NiH in Fm-3m by PBEsol (remark: doubtful) -> density of states N(E) averaged over approximately EF ± 0.2 eV 0.392 states/eV per atom